Computed values

1. monoclinic Pt$_{2}$Sn$_{2}$S$_{7}$Te (space group Cm), +1.8% shear strain between [001] and [010]: DFT-HSE06 lowest optical phonon at the zone centre (negative if imaginary) 71.74 cm⁻¹
2. monoclinic Ba$_{4}$P$_{2}$ClBr (space group P2/m): r2SCAN+D4 static dielectric constant 14